Calculations on rock salt sodium iodide (110) (11.3 Å thick film) with PET-OMat-S+D3(BJ) (machine-learned potential) yield a surface energy per unit area of 0.34 J/m^2.